Computed values

With GFN1-xTB (tight binding), we obtain for a Va_Ge (q = 0) center in diamond-cubic germanium (supercell size: 32 atoms) an average DOS within approximately ±0.4 eV of the Fermi level of 0.284 states/eV per atom.
With rev-vdW-DF2, we obtain for a Zn_Sn (q = 0) center in Ti4ZnSnN2 [P-6m2, hexagonal] (supercell size: 32 atoms) an average DOS within approximately ±0.4 eV of the Fermi level of 0.483 states/eV per atom.
With r²SCAN+rVV10, we obtain for HfZr4N5 [C2/m, monoclinic] an average DOS within approximately ±0.4 eV of the Fermi level of 0.314 states/eV per atom.
With PBE, we obtain for LaIrSi3 [I4mm] an average DOS within approximately ±0.4 eV of the Fermi level of 0.315 states/eV per atom.
With PBEsol, we obtain for VW3Ge2Si6 [C2/m, monoclinic] an average DOS within approximately ±0.4 eV of the Fermi level of 0.259 states/eV per atom, a Hill-averaged shear modulus GH of 163.4 GPa and an E_VRH of 389.2 GPa.
With PBE, we obtain for a Si_As center (5-fold site) in CaBe2Ge2-type LaNi2As2 (doped with 12.5% silicon) an average DOS within approximately ±0.4 eV of the Fermi level of 0.520 states/eV per atom.
Calculations on HfAl [P-6m2] with r²SCAN+rVV10 yield an average DOS within approximately ±0.4 eV of the Fermi level of 0.875 states/eV per atom.
Calculations on Sr3Ca5 [I4/mmm, tetragonal] with PBEsol yield an average DOS within approximately ±0.4 eV of the Fermi level of 1.235 states/eV per atom.